Ag2Au5Al2 [C2/m, No. 12] | DFT-r2SCAN | rigidity modulus 29.3 GPa | Young's modulus 81.0 GPa | Poisson's ratio 0.38 | density ρ 13.4 g/cm³ | bulk modulus B 112 GPa | universal anisotropy 0.49
Ba3CaTiWO9 [P6_3mc, No. 186] | DFT-r2SCAN | me* in the ab plane 1.9 mₑ | electron effective mass along the c axis 3.1 mₑ
matlockite-type CaIF [P4/nmm] | r2SCAN+rVV10 | average electron effective mass 1.20 mₑ
ScMn4As2 [P4_2/mnm, No. 136] | DFT-r2SCAN | average Bader volume of Sc 12.0 Å3 | average Bader volume of Mn 13.0 Å3 | average Bader volume of As 22.0 Å3
C20H34N2NiO10 [P-1, No. 2] | r2SCAN+rVV10 | density of states effective mass for electrons 13 mₑ | CB effective density of states at room temperature 1.2e+21 cm⁻³ | CB1–CB2 separation within the CBM spin channel 0.59 eV | separation between Ec↑ and Ec↓ 0.00 eV | mh* (DOS) 10 mₑ | Nv at room temperature 8e+20 cm⁻³
CsLaCdPo3 [Cmcm, No. 63] | r2SCAN+rVV10 | zz component of the Cs electric-field-gradient tensor in its principal axis system 1.00 ×10²¹ V/m² | (Vxx − Vyy)/Vzz at the Cs site 0.77 | magnitude of the Cs quadrupole coupling constant 0.083 MHz | frequency of the uppermost Cs NQR line 0.017 MHz | zz component of the La electric-field-gradient tensor in its principal axis system 3.89 ×10²¹ V/m² | (Vxx − Vyy)/Vzz at the La site 0.01
La2CrAl3 [R-3m, No. 166] | DFT-r2SCAN | average Bader volume of La 23.8 Å3 | average Bader volume of Cr 19.7 Å3 | average Bader volume of Al 22.6 Å3
ZrRh2Zn [P4/mmm, No. 123] | DFT-r2SCAN | Im ε_inter at ħω = 3 eV 14 | Im ε_inter at ħω = 5 eV 14
RaVN2 [Cmce, No. 64] | DFT-r2SCAN | average Bader charge of Ra 1.46 e | average Bader charge of V 1.72 e | average Bader charge of N -1.59 e
LaFeAl11 [C2/m] | DFT-r2SCAN | 11 component of the elastic stiffness tensor in Voigt notation 157 GPa | 12 component of the elastic stiffness tensor in Voigt notation 49.7 GPa | 13 component of the elastic stiffness tensor in Voigt notation 58.8 GPa | 22 component of the elastic stiffness tensor in Voigt notation 170 GPa | 23 component of the elastic stiffness tensor in Voigt notation 63.4 GPa | 33 component of the elastic stiffness tensor in Voigt notation 114 GPa
Sr2Ca2P2O [I4/mmm, No. 139] | DFT-r2SCAN | average Bader charge of Sr 1.44 e | average Bader charge of Ca 1.43 e | average Bader charge of P -2.11 e | average Bader charge of O -1.53 e
Sn5SbTe4 [I4/m] | r2SCAN+rVV10 | EF-referenced center of mass of the occupied Sb 5p partial DOS -2.77 eV | tellurium 5s occupation number per atom 1.8 | EF-referenced center of mass of the occupied Te 5s partial DOS -11.44 eV | tellurium 5p occupation number per atom 4.3 | EF-referenced center of mass of the occupied Te 5p partial DOS -2.98 eV
Y2ScZnC [P4/mmm, No. 123] | DFT-r2SCAN | mean imaginary part of the interband dielectric function from 800 to 2500 nm 18
La3Ru4Ga4 [I-43m] | DFT-r2SCAN | density of electronic states at εF 0.70 per eV per atom
C6H6BrNO2 [P2_1/c, No. 14] | r2SCAN+rVV10 | carbon 2p occupation number per atom 2.5 | C 2p-band center vs. VBM (occupied states) -5.32 eV | hydrogen 1s occupation number per atom 0.6 | H 1s-band center vs. VBM (occupied states) -6.45 eV | oxygen 2p occupation number per atom 4.6 | O 2p-band center vs. VBM (occupied states) -3.94 eV
LaMgGa4 [P6/mmm] | DFT-r2SCAN | Drude plasma frequency 4.66 eV | rms band velocity at the Fermi level 7.67 ×10⁵ m/s | figure of merit ρ0λ 18.6 ×10⁻¹⁶ Ω m² | plasma frequency along the direction where it is lowest 2.65 eV | Drude plasma energy (maximum over directions) 5.39 eV | product of resistivity and electron mean free path along the most favourable axis 14.2 ×10⁻¹⁶ Ω m²
ThOTe [P4/nmm, No. 129] | DFT-r2SCAN | K/G 1.21 | longitudinal sound velocity 2.94 km/s | transverse elastic wave velocity vt 1.84 km/s | mean acoustic wave velocity 2.03 km/s | Debye temperature θD 209 K | minimum lattice thermal conductivity 0.44 W/(m K)
RbTbGeBr6 [P312] | r2SCAN+rVV10 | shortest Ge–Br distance 2.80 Å | shortest Tb–Br distance 2.80 Å | shortest Rb–Br distance 3.36 Å
RbBaAlF6 [P-31c, No. 163] | DFT-HSE06 | calculated band gap Eg 8.3 eV
Na2Ni(C5O5)2·6H2O [P-1, No. 2] | r2SCAN+U+rVV10 | average Bader charge of Na 0.90 e | average Bader charge of Ni 1.38 e | average Bader charge of H 0.64 e | average Bader charge of C 0.89 e | average Bader charge of O -1.23 e
Ca2Ge2Bi [Cmmm, No. 65] | r2SCAN+rVV10 | spectral reflectance R(λ) at 450 nm 48 % | spectral reflectance R(λ) at 550 nm 40 % | spectral reflectance R(λ) at 633 nm 36 % | spectral reflectance R(λ) at 650 nm 35 %
Ba4AsTe2Cl [P2/m, No. 10] | DFT-HSE06 | calculated band gap Eg 1.2 eV
Sc4PdGa12 [Im-3m, No. 229] | DFT-r2SCAN | average Bader volume of Sc 11.8 Å3 | average Bader volume of Pd 19.9 Å3 | average Bader volume of Ga 18.5 Å3
Y5PtCu2 [I4/mcm, No. 140] | DFT-r2SCAN | density of electronic states at εF 0.95 per eV per atom
NiPt2Zn3 [P-3m1, No. 164] | DFT-r2SCAN | shortest Pt–Zn distance 2.54 Å | shortest Ni–Zn distance 2.55 Å
Cs2Ba2NpO6 [C2/m, No. 12] | r2SCAN+U | volume per atom 23 Å³/atom
FeAl2(PO4)3 [P1, No. 1] | r2SCAN+U | spacing between the uppermost valence band and the next one of like spin 0.01 eV
Y6SiSe5 [C2/m, No. 12] | DFT-r2SCAN | volume-normalized absorption cross section of a small nanosphere in water (400–700 nm) 19 μm²/μm³ | volume-normalized absorption cross section of a small nanosphere in water (700–1350 nm) 24 μm²/μm³
AlCr2Se4 [Fd-3m, No. 227] | DFT-r2SCAN | volume-normalized absorption cross section of a small nanosphere in water (400–700 nm) 8.8 μm²/μm³ | volume-normalized absorption cross section of a small nanosphere in water (700–1350 nm) 11 μm²/μm³
Ca2Ag3Zn4Al [P-4m2, No. 115] | DFT-r2SCAN | zz component of the Ca electric-field-gradient tensor in its principal axis system 1.44 ×10²¹ V/m² | (Vxx − Vyy)/Vzz at the Ca site 0.04 | magnitude of the Ca quadrupole coupling constant 1.42 MHz | frequency of the uppermost Ca NQR line 0.305 MHz | zz component of the Al electric-field-gradient tensor in its principal axis system -1.09 ×10²¹ V/m² | (Vxx − Vyy)/Vzz at the Al site 0.00
Ba3Pt4Ge4 [Immm, No. 71] | DFT-r2SCAN | width of the energy range where the principal components of Re ε differ in sign 0.00 eV | mean imaginary part of the interband dielectric function from 800 to 2500 nm 29
Yb3Ni [Pnma, No. 62] | DFT-r2SCAN | average Bader volume of Yb 24.4 Å3 | average Bader volume of Ni 31.0 Å3